With r²SCAN+rVV10, we obtain for a film of CuAl(10-1) [C2/m] on Ti2AlN(0001) [P63/mmc] a work of separation of 3.93 J/m², a shortest distance across of 2.47 Å and a contact potential of -0.473 eV. Calculations on Im-3m Na(110) on I-42d CuBSe2(101) with r²SCAN+rVV10 with HSE06 band edges (remark: this method failed a lab check: a barrier's change between two metals on one substrate) yield an electron barrier of 1.34 eV and a hole barrier of 1.01 eV.